| Compound | Symmetry | Functional | Remark | ScYN2–ScAlN2 mixing energy (C2 endmembers as reference) [meV per atom] |
|---|---|---|---|---|
| scandium yttrium aluminum nitride (Sc3YAl2N6) | C2, #5 | PBEsol | doubtful: it includes the strain energy of another functional's geometry | 69.23 |